Q: What does HSE06 give for InGaO3 II?
A: The calculated Eg (direct) is 3.480 eV.
As measured, InGaO3 (β-Ga2O3 type, C2/m) has a band gap of 3.3 eV (approximate).

Task: estimate the HISS result for SrCdOTe in P6_3mc, no. 186 (on the lattice of SrZnOTe).
Answer: calculated energy gap 2.70 eV

Q: What does PBEsol give for CdZrCu4 in F-43m, no. 216?
A: The formation energy from the elements is -0.18 eV atom⁻¹.

Task: estimate the r2SCAN result for Ga3YN4 in R3m, no. 160.
Answer: static relative permittivity 12.3

Task: estimate the PBEsol+DMFT result for V4SnB2Se in P-6m2, no. 187.
Answer: largest long-lived d-shell local moment in the paramagnetic state 0.196 μ_B, maximum equal-time d-shell moment 1.847 μ_B and quasiparticle mass enhancement 1.272

Q: What does DD-RSH-CAM give for dolomite CaMgC2O6 in R-3?
A: The calculated Eg (direct) is 10.68 eV.

Q: What does AM05 give for CaLaCd2Si2 in Imm2 (remark: doubtful: it relaxed to a cell whose proportions differ from the given one's by over 8%)?
A: The N(E) within ~0.4 eV of EF is 0.455 states/eV per atom and the formation energy referenced to the P63/mmc phases of LaCdSi and CaCdSi is 18.57 meV/atom.

Q: What does HSE06 give for SrMo2Si2C in P4/mmm, no. 123 (+2.4% shear strain between [100] and [001])?
A: The N(E) within ~0.2 eV of EF is 0.275 states/eV per atom, the energy relative to the unstrained structure is 2.819 meV/atom and the shearing stress is 2.309 GPa.